Relaxed structures from a DFT study of these cases:
- bis(cyclopentadienyl)cobalt adsorbed on amorphous HfO2 with 6.7 OH per nm²
- the reaction O-H* + CoCp2 → O-Co(C5H5)* + CpH (CoCp2 = bis(cyclopentadienyl)cobalt) on amorphous HfO2 with 6.7 OH per nm²
- the reaction CoCp2 → Co(C5H5)* + C5H5* (CoCp2 = bis(cyclopentadienyl)cobalt) on amorphous HfO2 with 6.7 OH per nm²

They can include metastable forms and reference structures, such as a clean host or a free molecule. Learned potentials proposed many of the starting structures, and made any amorphous part.

A slab (C5CoH18Hf28O63, net moment 3 μB), relaxed in r2SCAN+rVV10 with the first 49 atoms held:
115
Lattice="11.0452 0 0 -0.3012 10.8186 0 0 0 32.5" pbc="T T F"
H 3.936 6.808 6
O 4.147 7.473 6.655
H 0.503 1.544 7.021
H 2.618 3.776 7.005
O 1.034 0.885 7.479
O 1.971 3.436 7.627
H 6.892 8.544 7.691
O 1.544 9.102 7.869
O 9.528 8.735 8.066
Hf 3.057 7.979 8.209
H 4.377 10.627 8.22
O 2.018 6.307 8.3
O 4.565 9.685 8.312
O 6.901 8.257 8.61
Hf -0.088 9.996 8.559
O 10.165 4.413 8.75
Hf 2.333 1.742 8.914
O 4.261 1.958 8.916
Hf 1.026 4.792 8.981
H 6.879 6.044 8.958
O 9.872 0.572 9.287
O 6.962 5.309 9.578
O 7.571 2.533 9.751
Hf 8.725 8.243 9.782
O 1.72 0.124 9.932
Hf 5.617 9.168 10.042
O 1.548 3.061 10.13
Hf 8.717 4.309 10.109
O 3.958 7.954 10.117
Hf 5.618 2.347 10.356
O 9.403 6.454 10.389
O 10.53 9.066 10.431
O 5.564 0.263 10.567
Hf 8.797 1.012 10.78
O 7.66 9.826 10.836
O 0.983 5.385 10.872
O 5.046 4.194 10.951
O 6.887 7.56 10.973
O 9.74 2.813 11.216
Hf 6.206 5.764 11.69
O 1.466 8.172 11.661
Hf 0.733 10.249 11.7
Hf -0.152 6.857 11.828
Hf 0.517 3.438 11.92
O 7.726 4.499 11.956
O 4.279 2.079 12.061
O 6.846 1.814 12.203
Hf 3.387 7.977 12.179
O 5.192 9.052 12.168
O 9.957 0.16 12.264
O 0.982 1.478 12.341
O 4.175 6.114 12.335
O 2.795 10.178 12.548
Hf 5.151 0.301 12.644
O 10.297 5.042 12.597
Hf 7.39 8.7 12.739
Hf 4.032 3.991 12.788
O 9.416 8.09 12.797
O 2.083 3.894 13.15
O 6.747 6.888 13.463
O 6.697 10.458 13.481
Hf 7.483 3.129 13.603
O 5.788 4.271 13.612
O 0.459 9.904 13.734
O 0.404 6.869 13.922
Hf 10.785 1.057 13.987
O -0.077 3.154 14.216
O 3.023 8.115 14.247
O 8.866 1.733 14.266
O 4.432 0.164 14.529
Hf 10.234 5.157 14.581
O 8.288 4.707 14.806
Hf 10.17 8.602 14.757
O 7.95 8.763 14.832
Hf 2.271 10.102 14.761
H 5.802 4.919 14.908
O 3.208 5.21 15.007
Hf 7.907 0.135 15.135
O 1.56 1.224 15.072
O 6.571 1.869 15.069
Hf 1.846 3.309 15.133
O 3.886 2.868 15.186
Hf 7.44 6.705 15.362
Hf 1.935 6.806 15.371
O 9.627 10.521 15.395
O 9.476 6.842 15.627
O 0.755 5.043 15.82
O 5.871 5.362 15.836
O 1.003 8.611 15.876
Hf 4.947 1.384 16.118
Hf 4.182 4.602 16.734
O 3.117 10.733 16.714
O 6.241 10.71 16.698
H 8.819 2.984 16.817
O 6.68 7.684 16.956
H 6.136 9.78 16.974
O 2.36 3.539 17.215
O 3.013 6.43 17.184
H 2.797 0.013 17.442
O 5.144 2.871 17.476
H 6.077 7.15 17.482
H 1.672 4.085 17.614
C 8.591 3.18 17.856
H 8.866 5.399 18.007
H 2.96 6.895 18.02
Co 6.528 3.754 18.494
C 8.576 4.465 18.471
O 5.112 5.185 18.548
H 8.055 1.169 18.652
C 8.197 2.226 18.824
H 5.128 5.963 19.106
C 8.168 4.293 19.826
C 7.919 2.911 20.034
H 8.072 5.075 20.565
H 7.584 2.459 20.956
